Task: estimate the DFT-PBEsol result for TaVC (P3m1, No. 156).
Answer: lowest Γ-point phonon frequency excluding acoustic modes (imaginary reported as negative) 184.1 cm⁻¹, ρph(300 K) in the ab plane 26.66 μΩ cm, phonon resistivity ρph parallel to c at room temperature 22.88 μΩ cm, λe-ph 0.157 and electron mean free path at room temperature 11.76 nm

Measurements on unstrained InP (sphalerite, F-43m) find a = 5.869 Å (291.15 K). Measurements on unstrained InP (zincblende, F-43m) find a density of 4.78 g/cm³.
Q: What does DFT-PBEsol give for zinc blende indium(III) phosphide (F4̄3m, No. 216) (uniaxially strained by -1% along [111])?
A: The unit-cell edge length a is 5.863 Å, the crystallographic density Dx is 4.804 g cm⁻³, the ⟨dNN⟩ is 2.533 Å, the minimum first-shell distance around P is 2.533 Å, the longest P bond length in the first coordination shell is 2.541 Å and the average lateral strain is 0.240 %.

Q: What does DFT-PBEsol give for Mo₃Ru₂Al (P4/mmm, No. 123)?
A: The crystallographic density Dx is 9.853 g cm⁻³, the ⟨dNN⟩ is 2.694 Å, the unit-cell edge length a is 2.768 Å, the lattice parameter c is 11.37 Å and the Mo-site bond length averaged over the 12 nearest neighbours is 2.739 Å.

Q: What does DFT-PBEsol give for LiGa₂Ge (Fm3̄m, No. 225) (remark: doubtful)?
A: The average Fermi velocity is 7.005 10⁵ m/s.